First-principles data

According to DFT (PBE), the (11-20) facet of PbMg in R-3m, #166 (8.9 Å thick) has a mean NN distance of 3.114 Å, a film thickness t from the outermost nuclear positions of 7.006 Å and a minimum interatomic distance of 3.063 Å. According to PBE+D3(BJ), a two-dimensional structure of MoSSe in P6_3mc, #186 (3-layer stack) has a mean NN distance of 2.445 Å, a thickness excluding van der Waals radii of 15.68 Å and an average interlayer spacing of 6.218 Å. According to DFT (PBE), the (0001) surface of Ti3Se4 in P63/m (3.6 Å film) has a mean NN distance of 2.465 Å, a film thickness t from the outermost nuclear positions of 4.494 Å and a minimum interatomic distance of 2.457 Å. According to DFT (PBE), a (001) thin film of Fe (roughly 7 Å in thickness, outermost Fe sites occupied by Ti) has a mean NN distance of 2.454 Å, a thickness excluding van der Waals radii of 5.712 Å and a distance from a substituted site to the nearest host atom in the film of 2.448 Å. According to DFT (PBEsol), a (0001) thin film of Ti (roughly 12 Å in thickness, outermost Ti sites occupied by Al) has a mean NN distance of 2.827 Å, a thickness excluding van der Waals radii of 9.133 Å and a distance from a substituted site to the nearest host atom in the film of 2.848 Å. At the DFT (PBEsol) level, the (001) facet of scheelite-type ZrSiO4 (5.2 Å thick) shows a mean NN distance of 1.731 Å, a film thickness t from the outermost nuclear positions of 4.274 Å and a minimum interatomic distance of 1.659 Å. According to rVV10, a sheet of SnGeSb4Se4Te4 in Cm (1 layer) has a mean NN distance of 2.879 Å, a thickness excluding van der Waals radii of 11.14 Å, a length of lattice vector a of 4.224 Å and a b lattice parameter of 7.340 Å. At the DFT (PBE) level, the (100) facet of AlIn2NAs2 in Imm2, #44 (3.8 Å thick) shows a mean NN distance of 2.246 Å, a film thickness t from the outermost nuclear positions of 3.954 Å and a minimum interatomic distance of 1.796 Å. According to DFT (r2SCAN), the (100) facet of SiO2 in I4_1/amd, #141 (5.3 Å thick) has a mean NN distance of 1.679 Å, a film thickness t from the outermost nuclear positions of 4.072 Å and a minimum interatomic distance of 1.620 Å. At the DFT (PBEsol) level, the (110) facet of fluorite-type CuAl2 (12.2 Å thick) shows a mean NN distance of 2.479 Å, a film thickness t from the outermost nuclear positions of 10.15 Å and a minimum interatomic distance of 2.478 Å. At the DFT (PBE) level, the (100) facet of D022 Pd3Ta (7.9 Å thick) shows a mean NN distance of 2.663 Å, a film thickness t from the outermost nuclear positions of 5.976 Å and a minimum interatomic distance of 2.639 Å. According to DFT (PBEsol), the (110) facet of Ti5Te2Se2 in C2/m, #12 (6.7 Å thick) has a mean NN distance of 2.528 Å, a film thickness t from the outermost nuclear positions of 4.973 Å and a minimum interatomic distance of 2.418 Å. According to DFT (PBE), the (10-11) facet of CaAl2Si2-type Cd2BaAs2 (10.6 Å thick) has a mean NN distance of 2.834 Å, a film thickness t from the outermost nuclear positions of 8.002 Å and a minimum interatomic distance of 2.656 Å. According to DFT (PBE), the (110) facet of NiCoFe2 in Pmmm, #47 (4.1 Å thick) has a mean NN distance of 2.358 Å, a film thickness t from the outermost nuclear positions of 2.198 Å and a minimum interatomic distance of 2.343 Å. At the DFT (PBE) level, the (100) facet of Al4CuRu in I422, #97 (9.0 Å thick) shows a mean NN distance of 2.526 Å, a film thickness t from the outermost nuclear positions of 7.412 Å and a minimum interatomic distance of 2.497 Å. According to DFT (PBE), the (110) facet of ordered In0.5Al0.5N in I-42d, #122 (6.7 Å thick) has a mean NN distance of 1.914 Å, a film thickness t from the outermost nuclear positions of 5.389 Å and a minimum interatomic distance of 1.808 Å.